Simulation summary

rearranged form of amorphous Al2O3 with OH, then modified (added HCl: 0.9 per nm²), recoil ejection of AlCl from the surface, kick along the outward normal to the group fragment of 1 Al and 1 Cl as a whole, which has 4 Al-O bonds to the surface and whose Al lies 2.50 Å below the highest atom, 1.11 nm² cell at 0 K, one trajectory after a recoil of 20.39 eV; r2SCAN molecular dynamics (remark: a learned potential made the glass); potential energy change ΔV at 6.83 fs along the trajectory 1.39 eV; potential energy change ΔV at 13.87 fs along the trajectory 4.29 eV; potential energy change ΔV at 21.32 fs along the trajectory 7.15 eV; potential energy change ΔV at 30.93 fs along the trajectory 10.07 eV; potential energy change ΔV at 41.42 fs along the trajectory 11.83 eV; potential energy change ΔV at 53.42 fs along the trajectory 13.16 eV
rutile GeO$_{2}$ (#136), Fe$_{\mathrm{Ge}}$ center, charge -1, spin 5/2, about D2h symmetry, nucleus: Fe with 6 O at 1.96 to 1.99 Å, part of the defect and with the most spin; HSE06 (remark: transition-metal guests' couplings missed their lab check; the orbital term is left out, and may be large); isotropic hyperfine constant a of iron-57 -20.7 MHz; ⁵⁷Fe dipolar hyperfine parameter A$_{dip}$ (A∥ = A$_{iso}$ + 2A_dip) -0.05 MHz
cyclo[C(CH$_{3}$)CH$_{2}$CH$_{2}$CH$_{2}$CH]* → cyclo[C(CH$_{3}$)CH$_{2}$CH$_{2}$CHCH]* + H* step on D0₂₃-ZrAl$_{3}$(110) (Al termination); RPBE//rev-vdW-DF2 (remark: the reactant is unbound in this method, so this means little); reaction barrier measured from the adsorbed reactant 1.13 eV
antipolar orthorhombic (Pbca) HfO2 with Gd on 6.25% of the cation sites and compensating vacancies on 1.56% of the O sites, clamped to the polar phase's (111) plane at -1% biaxial strain, in its own lowest orientation, one quasi-random Hf30Gd2O63 cell; LDA (remark: not checked against measurements; 4f levels left out); theoretical E$_{g}$ (counting any defect levels) 3.9 eV